DFT results

crystal	method	remark	enthalpy change for the reaction at 298 K [kJ/mol]
the gas-phase reaction CHCCHCHCCH → CHCCHCHCC + H	ωB97M-V//PBE0-D3(BJ)	not checked against measurements	525.7